First-principles data

AlH2(acac) adsorbed on Co(0001), acac: acetylacetonate / optB88-vdW//rev-vdW-DF2 (remark: the same calculation in rev-vdW-DF2 missed its lab check on binding energies; some starts fell apart, so it may be short-lived) / free energy of adsorption with harmonic vibrational contributions at 200 °C and 10 Pa: -0.37 eV / free energy of adsorption with harmonic vibrational contributions at 300 °C and 10 Pa: -0.06 eV / free energy of adsorption with harmonic vibrational contributions at 400 °C and 10 Pa: 0.25 eV
TiSi [Pnma], Os on Si's site, rich limits set by the pure elements or spontaneous vacancies, ignoring other compounds / optB86b-vdW on r2SCAN geometries (remark: not checked against measurements) / solution energy of Os under Ti-rich conditions, relative to bulk Os: 0.22 eV / solution energy of Os under Si-rich conditions, relative to bulk Os: 1.76 eV
Sc/V-codoped ZrO$_2$ in the antipolar Pbca phase, 9.38 cation% Sc and 9.38 cation% V, stress-free, one quasi-random Zr26Sc3V3O64 cell / r2SCAN+rVV10 (remark: not checked against measurements) / shortest axis of the pseudocubic unit cell: 4.986 angstrom / intermediate-length cell edge in the pseudocubic setting: 5.053 angstrom / largest of the three pseudocubic cell lengths: 5.221 angstrom
S vacancy near the interface of amorphous SiO$_2$ on single-layer MoS$_2$, 1.5 Å into the monolayer MoS2 from interface 1, at a site bonded to 3 Mo, Fermi level at the VBM of monolayer MoS2, against orthorhombic S8 / HSE06+D3(BJ) (remark: one site in one model; not checked against measurements) / formation energy for a defect charge of +1: 3.50 eV / formation energy for a defect charge of 0: 3.45 eV
bare TiN(100), ordered monolayer of the alcohol C10H5F17O (R-OH → RO* + ½ H2, R = 1H,1H,2H,2H-perfluorodecyl), 3.2 molecules per nm², 2 per cell / r2SCAN+rVV10 on rev-vdW-DF2 geometries (remark: not checked against measurements) / energy of reaction per attached molecule starting from the unfunctionalised substrate and the gas (negative if downhill): -2.32 eV / φ (uncoated substrate): 2.79 eV
zinc-blende ZnS(110) with 1 ML of H$_2$S (one per surface Zn), one third dissociated to SH + H, reaction S-H* + SiH3(NiPr2) → S-SiH3* + HNiPr2 (first ligand exchange), 1.22 nm² cell / HSE06-D3(BJ)//r2SCAN+rVV10 (remark: r2SCAN+rVV10 missed its lab check on barriers; a barrierless path may exist; a lower path may exist; the reference surface relaxed to a lower form) / activation barrier from the adsorbed state: 0.44 eV / E$_{TS}$ relative to separated reactants: -0.10 eV / E$_b$,rev referenced to the adsorbed products: 0.74 eV
HCOOH* → COOH* + H* on Ru(0001) at an hfac precoverage of 1.3 nm⁻², 1.59 nm² cell, hfac: hexafluoroacetylacetonate / r2SCAN+rVV10//rev-vdW-DF2 (remark: the same calculation in rev-vdW-DF2 missed its lab check on clean surfaces' barriers) / reverse reaction barrier with respect to separately adsorbed products: 0.85 eV
Pca2₁ HfO$_2$ with Ba on 3.12% and W on 3.12% of the cation sites, stress-free, one quasi-random Hf30BaWO64 cell, uniform polarization reversal through the tetragonal structure / HSE06 on r2SCAN+rVV10 geometries (remark: not checked against measurements; the tetragonal structure is distorted) / ferroelectric switching energy barrier: 51.6 meV per formula unit
4H-silicon carbide [P6$_3$mc, #186], tantalum substituting for carbon ($\mathrm{Ta_{C}}$), 4H polytype, quasi-cubic (k) C site, charge +3, Ta relaxed off the site, like an interstitial beside a vacancy, no free-carrier scattering, 1e20 defects/cm³ / HSE06 (partly with r2SCAN force constants) + T-matrix and Boltzmann transport (remark: the same calculation in r2SCAN missed its lab check on dopants that give free carriers; the defect's scattering is probably a little low; from a small supercell, whose images affect the defect strongly) / defect contribution to the mean phonon scattering rate at 2 THz: 5.2 ns⁻¹ / defect contribution to the mean phonon scattering rate at 3 THz: 120 ns⁻¹ / defect contribution to the mean phonon scattering rate at 4 THz: 580 ns⁻¹ / defect contribution to the mean phonon scattering rate at 6 THz: 310 ns⁻¹ / defect contribution to the mean phonon scattering rate at 8 THz: 230 ns⁻¹ / defect contribution to the mean phonon scattering rate at 12 THz: 230 ns⁻¹
cluster of 6 Pd atoms on the clean rutile TiO$_2$(110) surface, lowest form found, unreacted with the surface / PBEsol (remark: the same calculation in r2SCAN+rVV10 missed its lab check; depends on the slab's thickness) / island binding energy per atom with respect to well-separated adatoms (> 0 if bound): 1.10 eV / detachment energy of one atom to an isolated adatom: 1.02 eV / per-atom energy with the bulk metal as zero: 1.48 eV / average binding energy per atom of the supported cluster, free-atom reference (positive = bound): 2.96 eV / fragmentation energy into adsorbed clusters of 4 and 2 atoms: 1.97 eV / fragmentation energy into adsorbed clusters of 3 and 3 atoms: 2.49 eV
α-cristobalite SiO2(101) with 4.9 single silanols per nm², band of the Si-O stretch of OH bonded to Si (mixed with the motion of the slab's own bonds; 3 modes per cell) at the reacting site after the step Hf-O-H* + ZnEt2 → Hf-O-ZnEt* + C2H6 (earlier: HfCl4 binds at O-H and loses Cl as HCl, then H2O replaces the grafted group's Cl with OH, releasing HCl (three times)), 1.6 nm² cell / r2SCAN+rVV10 (remark: not checked against measurements; the product may have lower forms) / IR intensity per cell with the field normal to the surface: 140 km/mol
gas-phase reaction between Rh(hfac)(CO)$_2$ and AlH(CH$_3$)$_2$ that forms RhH(CO)$_2$ and Al(hfac)(CH$_3$)$_2$, hfac: hexafluoroacetylacetonate / r2SCAN-D4//ωB97X-D3(BJ) (remark: not checked against measurements) / H(TS) − ΣH(isolated starting reactants) at 298 K for step 2 of 2 on the singlet path: -121.6 kJ mol⁻¹